## AlB2-type beryllium diboride
r²SCAN+rVV10 results
cell volume per atom: 7.1 A^3/atom

## Al$_{23}$SnB$_8$N$_{32}$ in P1
DFT (r2SCAN) results
cell volume per atom: 9.8 A^3/atom

## Ti$_2$Cu$_2$GeSi in Pmn2$_1$
DFT (r2SCAN) results
cell volume per atom: 14.0 A^3/atom

## Na$_2$Ru$_2$O$_7$ in Ima2
DFT (r2SCAN) results
cell volume per atom: 11.8 A^3/atom

## Cs$_2$Ru$_8$Ir$_4$Al$_7$Ge$_3$Si$_2$ in I4/mmm
DFT (r2SCAN) results
cell volume per atom: 18.4 A^3/atom

## Ba$_3$SrHf$_4$O$_{12}$ in I4/mmm
DFT (r2SCAN) results
cell volume per atom: 14.4 A^3/atom

## Sr$_3$Ca$_3$CuNi$_4$O$_{15}$ in C2
DFT (r2SCAN) results
cell volume per atom: 11.8 A^3/atom

## Ti3CBi in Cmcm
r²SCAN+rVV10 results
cell volume per atom: 16.0 A^3/atom

## YIrO$_3$ in Pnma
hybrid DFT (HSE06) results
cell volume per atom: 11.4 A^3/atom

## Ti$_2$Ge in I4/mmm
DFT (r2SCAN) results
cell volume per atom: 16.3 A^3/atom

## SrTiV2O8 in C2/m
DFT (r2SCAN) results
cell volume per atom: 14.4 A^3/atom

## CaN$_8$ in Im$\bar{3}$m
DFT (r2SCAN) results
cell volume per atom: 19.1 A^3/atom

## YRu$_2$Si$_2$ in I4/mmm
DFT (r2SCAN) results
cell volume per atom: 16.6 A^3/atom

## CuCd$_2$InS$_4$ in I$\bar{4}$2m
r²SCANh results
cell volume per atom: 23.2 A^3/atom

## Pd3BiSbTe2 in P3m1
r²SCAN+rVV10 results
cell volume per atom: 22.8 A^3/atom

## MgRhSn$_2$ in Cmcm
DFT (r2SCAN) results
cell volume per atom: 20.3 A^3/atom

## Y$_2$NiGe$_3$ in Fddd
DFT (r2SCAN) results
cell volume per atom: 19.6 A^3/atom

## LiCa$_4$AgAs$_2$Se$_2$ in Pmmn
hybrid DFT (HSE06) results
cell volume per atom: 23.7 A^3/atom

## NiRh$_2$Zn in Fm$\bar{3}$m
DFT (r2SCAN) results
cell volume per atom: 12.9 A^3/atom

## Mn3Pt7Au2 in C2221
DFT (r2SCAN) results
cell volume per atom: 15.4 A^3/atom

## Ba$_2$CdZnTe$_4$ in I$\bar{4}$2m
r²SCAN+rVV10 results
cell volume per atom: 32.3 A^3/atom

## Al$_2$SnSe$_4$ in Cccm
r²SCAN+rVV10 results
cell volume per atom: 25.4 A^3/atom

## Cs$_2$Sc$_6$S$_9$ in P$\bar{3}$1m
DFT (r2SCAN) results
cell volume per atom: 24.1 A^3/atom

## SrMgB$_2$O$_5$ in P2$_1$
DFT (r2SCAN) results
cell volume per atom: 10.8 A^3/atom